{"formula": "triclinic C20H18F4N2NiO6", "sg": "P-1, #2", "xc": "r2SCAN+rVV10", "minimum hydrogen–oxygen bond distance d_min [Å]": 1.00, "minimum hydrogen–carbon bond distance d_min [Å]": 1.08, "minimum carbon–oxygen bond distance d_min [Å]": 1.24, "minimum carbon–fluorine bond distance d_min [Å]": 1.34, "minimum nitrogen–carbon bond distance d_min [Å]": 1.34, "C–C nearest-neighbor distance [Å]": 1.38}
{"formula": "tetragonal Tl2HfI5Br", "sg": "I4mm, #107", "xc": "r2SCAN+rVV10", "minimum hafnium–bromine bond distance d_min [Å]": 2.56, "minimum hafnium–iodine bond distance d_min [Å]": 2.81, "minimum thallium–iodine bond distance d_min [Å]": 3.63}
{"formula": "monoclinic BaNiZn11", "sg": "C2/m, #12", "xc": "r2SCAN meta-GGA", "minimum nickel–zinc bond distance d_min [Å]": 2.49, "Zn–Zn nearest-neighbor distance [Å]": 2.49, "minimum barium–zinc bond distance d_min [Å]": 3.28}
{"formula": "hexagonal Pu3GeC", "sg": "P6_3/mmc, #194", "xc": "r2SCAN meta-GGA", "minimum plutonium–carbon bond distance d_min [Å]": 2.41, "minimum plutonium–germanium bond distance d_min [Å]": 3.23}
{"formula": "monoclinic NaSnBrF2", "sg": "P2_1/m, #11", "xc": "r2SCAN meta-GGA", "minimum tin–fluorine bond distance d_min [Å]": 2.09, "minimum sodium–fluorine bond distance d_min [Å]": 2.31, "minimum sodium–bromine bond distance d_min [Å]": 2.98}
{"formula": "RbNaBeI4", "sg": "P21/m", "xc": "r2SCAN+rVV10", "minimum beryllium–iodine bond distance d_min [Å]": 2.40, "minimum sodium–iodine bond distance d_min [Å]": 3.12, "minimum rubidium–iodine bond distance d_min [Å]": 3.57}
{"formula": "monoclinic Sc2Ni5B4", "sg": "C2, #5", "xc": "r2SCAN meta-GGA", "B–B nearest-neighbor distance [Å]": 1.76, "minimum nickel–boron bond distance d_min [Å]": 1.99, "minimum scandium–boron bond distance d_min [Å]": 2.54}
{"formula": "monoclinic Na3TbY2Te6", "sg": "C2/m, #12", "xc": "r2SCAN+rVV10", "minimum yttrium–tellurium bond distance d_min [Å]": 3.08, "minimum terbium–tellurium bond distance d_min [Å]": 3.09, "minimum sodium–tellurium bond distance d_min [Å]": 3.21}
{"formula": "monoclinic La2VN2", "sg": "C2/m, #12", "xc": "r2SCAN meta-GGA", "minimum vanadium–nitrogen bond distance d_min [Å]": 1.87, "minimum lanthanum–nitrogen bond distance d_min [Å]": 2.51}
{"formula": "orthorhombic La4Pt3Zn", "sg": "Pmm2, #25", "xc": "r2SCAN meta-GGA", "minimum platinum–zinc bond distance d_min [Å]": 2.79, "minimum lanthanum–platinum bond distance d_min [Å]": 2.98}
{"formula": "monoclinic Cs2SrCeO4", "sg": "P2/m, #10", "xc": "r2SCAN meta-GGA", "minimum cerium–oxygen bond distance d_min [Å]": 2.20, "minimum strontium–oxygen bond distance d_min [Å]": 2.54, "minimum cesium–oxygen bond distance d_min [Å]": 3.01}
{"formula": "tetragonal Mo4MnSiB2", "sg": "I4/mcm, #140", "xc": "r2SCAN meta-GGA", "B–B nearest-neighbor distance [Å]": 2.00, "minimum molybdenum–boron bond distance d_min [Å]": 2.30, "minimum manganese–boron bond distance d_min [Å]": 2.36, "minimum molybdenum–silicon bond distance d_min [Å]": 2.53}
{"formula": "Rb2Ni2CoS4", "sg": "Fmmm", "xc": "r2SCAN meta-GGA", "minimum cobalt–sulfur bond distance d_min [Å]": 2.20, "minimum nickel–sulfur bond distance d_min [Å]": 2.21, "minimum rubidium–sulfur bond distance d_min [Å]": 3.37}
{"formula": "trigonal CaLaPt2As2", "sg": "P-3m1, #164", "xc": "r2SCAN meta-GGA", "minimum platinum–arsenic bond distance d_min [Å]": 2.48, "minimum calcium–platinum bond distance d_min [Å]": 3.19, "minimum lanthanum–arsenic bond distance d_min [Å]": 3.23}
{"formula": "monoclinic C12H18N6O", "sg": "C2/c, #15", "xc": "r2SCAN+rVV10", "minimum hydrogen–oxygen bond distance d_min [Å]": 0.98, "minimum carbon–hydrogen bond distance d_min [Å]": 1.08, "minimum carbon–nitrogen bond distance d_min [Å]": 1.28}
{"formula": "orthorhombic SrLaMnO4", "sg": "Cmcm, #63", "xc": "r2SCAN+U", "minimum manganese–oxygen bond distance d_min [Å]": 1.92, "minimum lanthanum–oxygen bond distance d_min [Å]": 2.34, "minimum strontium–oxygen bond distance d_min [Å]": 2.44}
{"formula": "hexagonal NiIr3", "sg": "P-6m2, #187", "xc": "r2SCAN meta-GGA", "minimum nickel–iridium bond distance d_min [Å]": 2.57, "Ir–Ir nearest-neighbor distance [Å]": 2.71}
{"formula": "orthorhombic NH4Be(NH3)F3·NH3", "sg": "P2_12_12_1, #19", "xc": "r2SCAN+rVV10", "minimum nitrogen–hydrogen bond distance d_min [Å]": 1.02, "minimum beryllium–fluorine bond distance d_min [Å]": 1.54}
{"formula": "orthorhombic HfTaW14", "sg": "Cmmm, #65", "xc": "r2SCAN meta-GGA", "W–W nearest-neighbor distance [Å]": 2.71, "minimum hafnium–tungsten bond distance d_min [Å]": 2.76, "minimum tantalum–tungsten bond distance d_min [Å]": 2.76}
{"formula": "rhombohedral Tl3PbIn3I8", "sg": "R-3m, #166", "xc": "r2SCAN+rVV10", "minimum lead–iodine bond distance d_min [Å]": 3.27, "minimum indium–iodine bond distance d_min [Å]": 3.43, "minimum thallium–iodine bond distance d_min [Å]": 3.46}
{"formula": "orthorhombic La2Mn3Sn5", "sg": "Ibam, #72", "xc": "r2SCAN meta-GGA", "minimum manganese–tin bond distance d_min [Å]": 2.64, "minimum lanthanum–tin bond distance d_min [Å]": 3.29}
{"formula": "hexagonal MgPdAg", "sg": "P6_3/mmc, #194", "xc": "r2SCAN meta-GGA", "minimum magnesium–palladium bond distance d_min [Å]": 2.63, "Ag–Ag nearest-neighbor distance [Å]": 2.75}
{"formula": "monoclinic K2CeScS4", "sg": "P2/m, #10", "xc": "r2SCAN+rVV10", "minimum scandium–sulfur bond distance d_min [Å]": 2.63, "minimum cerium–sulfur bond distance d_min [Å]": 2.83, "minimum potassium–sulfur bond distance d_min [Å]": 3.10}
{"formula": "hexagonal Hf4InGeN2", "sg": "P-6m2, #187", "xc": "r2SCAN meta-GGA", "minimum hafnium–nitrogen bond distance d_min [Å]": 2.24, "minimum hafnium–germanium bond distance d_min [Å]": 2.81, "minimum hafnium–indium bond distance d_min [Å]": 3.08}
{"formula": "tetragonal Ca2AgAu3Ge4", "sg": "P-4m2, #115", "xc": "r2SCAN meta-GGA", "minimum gold–germanium bond distance d_min [Å]": 2.48, "minimum silver–germanium bond distance d_min [Å]": 2.63, "minimum calcium–germanium bond distance d_min [Å]": 3.28}
{"formula": "Sc2Mg3Au2Zn", "sg": "P-4m2", "xc": "r2SCAN meta-GGA", "minimum scandium–gold bond distance d_min [Å]": 2.84, "minimum scandium–zinc bond distance d_min [Å]": 2.84, "minimum magnesium–gold bond distance d_min [Å]": 2.86, "Mg–Mg nearest-neighbor distance [Å]": 2.92}
{"formula": "cubic TcC3O3Cl", "sg": "I-43m, #217", "xc": "r2SCAN+rVV10", "minimum carbon–oxygen bond distance d_min [Å]": 1.15, "minimum technetium–carbon bond distance d_min [Å]": 1.89, "minimum technetium–chlorine bond distance d_min [Å]": 2.57}
{"formula": "orthorhombic CaAu2In3", "sg": "Pmc2_1, #26", "xc": "r2SCAN meta-GGA", "minimum gold–indium bond distance d_min [Å]": 2.71, "minimum calcium–gold bond distance d_min [Å]": 3.08}
{"formula": "orthorhombic YFe2BC", "sg": "Cmcm, #63", "xc": "r2SCAN meta-GGA", "minimum iron–carbon bond distance d_min [Å]": 1.84, "minimum iron–boron bond distance d_min [Å]": 2.22, "minimum yttrium–carbon bond distance d_min [Å]": 2.46}
{"formula": "monoclinic LiCa2InO4", "sg": "P2/m, #10", "xc": "r2SCAN meta-GGA", "minimum indium–oxygen bond distance d_min [Å]": 2.15, "minimum lithium–oxygen bond distance d_min [Å]": 2.19, "minimum calcium–oxygen bond distance d_min [Å]": 2.31}
{"formula": "cubic GdV2Al20", "sg": "Fd-3m, #227", "xc": "r2SCAN meta-GGA", "minimum vanadium–aluminum bond distance d_min [Å]": 2.55, "Al–Al nearest-neighbor distance [Å]": 2.68, "minimum gadolinium–aluminum bond distance d_min [Å]": 3.12}
{"formula": "CsCuCl2F", "sg": "Fmmm", "xc": "r2SCAN+rVV10", "minimum copper–fluorine bond distance d_min [Å]": 1.83, "minimum copper–chlorine bond distance d_min [Å]": 2.21, "minimum cesium–chlorine bond distance d_min [Å]": 3.44}